Simulation summary

| Compound | Symmetry | Method | Remark | Highest zone-center phonon [cm⁻¹] |
|---|---|---|---|---|
| C2 Mg1 O6 V1 | R-3, rhombohedral | r²SCAN+U | without LO-TO splitting | 1456 |
| B2 Ni1 O6 Pt1 | R-3, rhombohedral | r²SCAN+U | without LO-TO splitting | 1295 |
| Co1 Cu1 O3 | R-3, rhombohedral | r²SCAN+U | without LO-TO splitting | 631 |
| Nb2 O8 Sr3 | R-3m, rhombohedral | r2SCAN meta-GGA | has imaginary modes; without LO-TO splitting | 880 |
| Cd1 Se1 | P4_2/mnm, tetragonal | r²SCAN+rVV10 | has imaginary modes; without LO-TO splitting | 197 |
| Ag2 Al2 S6 Sn1 | C2/m, monoclinic | r2SCAN meta-GGA | without LO-TO splitting | 430 |
| In5 Ir1 La1 | P4/mmm, tetragonal | r2SCAN meta-GGA | without LO-TO splitting | 173 |
| Ba2 Fe1 N2 | C2/m, monoclinic | r²SCAN+U | without LO-TO splitting | 561 |
| Heusler Ni2NbGa | Fm-3m | r2SCAN meta-GGA | without LO-TO splitting | 204 |
| tetragonal Fe3B | I-4 | r2SCAN meta-GGA | without LO-TO splitting | 548 |
| F5 Pd1 | C2/c, monoclinic | r²SCAN+rVV10 | without LO-TO splitting | 669 |
| Ag1 Co1 F5 | C2/c, monoclinic | r²SCAN+U | without LO-TO splitting | 575 |
| BaPd(PO4)2 | C2/m | r2SCAN meta-GGA | without LO-TO splitting | 1171 |
| Ag1 O7 Sb1 Se2 | Cmcm, orthorhombic | r²SCAN+rVV10 | has imaginary modes; without LO-TO splitting | 860 |
| Cl4 Li1 V1 | P-1, triclinic | r²SCAN+U+rVV10 | without LO-TO splitting | 384 |
| Ba2 Er1 Nb1 O6 | Fm-3m, cubic | r2SCAN meta-GGA | has imaginary modes; without LO-TO splitting | 812 |